Computed values

[r2SCAN+rVV10 with HSE06 band edges] LiCl(100)/RhF3(01-12) interface: VBO (LiCl − RhF3) = 0.658 eV, CBO (LiCl − RhF3) = 5.35 eV
[r2SCAN+rVV10 with HSE06 band edges] Rb2HgO2(001)/Y6WO12(11-20) interface: VBO (Rb2HgO2 − Y6WO12) = -0.249 eV, CBO (Rb2HgO2 − Y6WO12) = -1.27 eV
[r2SCAN+rVV10 with HSE06 band edges] Ia-3 Lu2O3(110) on Fd-3m C(110): VBO (Lu2O3 − C) = -1.44 eV, CBO (Lu2O3 − C) = -1.03 eV
[r2SCAN+rVV10 with HSE06 band edges] LiNbO3(11-20)/LiTaO3(11-20) interface: VBO (LiNbO3 − LiTaO3) = -0.0767 eV, CBO (LiNbO3 − LiTaO3) = -0.285 eV
[r2SCAN+rVV10 with HSE06 band edges] CaTiO3(001)/BeTe(110) interface: VBO (CaTiO3 − BeTe) = -3.66 eV, CBO (CaTiO3 − BeTe) = -2.12 eV
[r2SCAN+rVV10 with HSE06 band edges] rhombohedral Al2O3(01-12)/HgCdTe2(100) [zincblende (110)] interface: VBO (Al2O3 − HgCdTe2) = -3.11 eV, CBO (Al2O3 − HgCdTe2) = 4.65 eV
[r2SCAN+rVV10 with HSE06 band edges] P42/mnm ZnF2(101) on I-42d CaGeN2(100), fit 2: VBO (ZnF2 − CaGeN2) = -2.81 eV, CBO (ZnF2 − CaGeN2) = -0.668 eV
[r2SCAN+rVV10 with HSE06 band edges] hexagonal CdS(11-20)/Al2TiO5(011) interface: VBO (CdS − Al2TiO5) = 1.91 eV, CBO (CdS − Al2TiO5) = -0.618 eV
[r2SCAN+rVV10 with HSE06 band edges] RbCaF3(100)/K2PtCl4(001) interface: VBO (RbCaF3 − K2PtCl4) = -3.01 eV, CBO (RbCaF3 − K2PtCl4) = 2.64 eV
[r2SCAN+rVV10 with HSE06 band edges] CdSnP2(110)/InP(110) interface: VBO (CdSnP2 − InP) = 0.0387 eV, CBO (CdSnP2 − InP) = -0.144 eV
[r2SCAN+rVV10 with HSE06 band edges] Fm-3m BaF2(111) on R-3m Bi2Te3(0001): VBO (BaF2 − Bi2Te3) = -3.64 eV, CBO (BaF2 − Bi2Te3) = 4.93 eV
[r2SCAN+rVV10 with HSE06 band edges] KCl(100)/orthorhombic BaTiO3(100) interface: VBO (KCl − BaTiO3) = -0.316 eV, CBO (KCl − BaTiO3) = 2.76 eV
[r2SCAN+rVV10 with HSE06 band edges] NaCl(100)/NaLuS2(10-14) interface: VBO (NaCl − NaLuS2) = -2.74 eV, CBO (NaCl − NaLuS2) = 0.703 eV
[r2SCAN+rVV10 with HSE06 band edges] GaAs(111)B/TlErS2(0001) interface (remark: 4f levels left out): VBO (GaAs − TlErS2) = 1.43 eV, CBO (GaAs − TlErS2) = 0.919 eV
[r2SCAN+rVV10 with HSE06 band edges] Sb2Se3(100)/MgSe(100) interface: VBO (Sb2Se3 − MgSe) = 0.0749 eV, CBO (Sb2Se3 − MgSe) = -1.12 eV
[r2SCAN+rVV10 with HSE06 band edges] AlN(11-20)/cubic C(110) interface: VBO (AlN − C) = -2.17 eV, CBO (AlN − C) = -1.83 eV
[r2SCAN+rVV10 with HSE06 band edges] hexagonal ZnS(10-10) [4H polytype]/AlNbO4(001) interface: VBO (ZnS − AlNbO4) = 2.21 eV, CBO (ZnS − AlNbO4) = 0.536 eV
[r2SCAN+rVV10 with HSE06 band edges] rhombohedral Al2O3(0001)/PtS2(0001) interface: VBO (Al2O3 − PtS2) = -0.818 eV, CBO (Al2O3 − PtS2) = 6.18 eV
[r2SCAN+rVV10 with HSE06 band edges] Zr3GeO8(001)/monoclinic BiVO4(010) interface: VBO (Zr3GeO8 − BiVO4) = -0.911 eV, CBO (Zr3GeO8 − BiVO4) = 1.67 eV
[r2SCAN+rVV10 with HSE06 band edges] Fm-3m SrO(100) on Pbcn MgTe2O5(001): VBO (SrO − MgTe2O5) = -0.891 eV, CBO (SrO − MgTe2O5) = 0.612 eV
[r2SCAN+rVV10 with HSE06 band edges] MgO(100)/AlSb(110) interface: VBO (MgO − AlSb) = -3.38 eV, CBO (MgO − AlSb) = 1.76 eV
[r2SCAN+rVV10 with HSE06 band edges] BaF2(111)/InSe(0001) (P63/mmc) interface: VBO (BaF2 − InSe) = -3.19 eV, CBO (BaF2 − InSe) = 4.52 eV
[r2SCAN+rVV10 with HSE06 band edges] R-3c Al2O3(01-12) on Immm RbO(011), fit 2: VBO (Al2O3 − RbO) = -4.96 eV, CBO (Al2O3 − RbO) = -0.259 eV
[r2SCAN+rVV10 with HSE06 band edges] MoO3(100)/CaMg2As2(0001) interface: VBO (MoO3 − CaMg2As2) = -2.57 eV, CBO (MoO3 − CaMg2As2) = -1.21 eV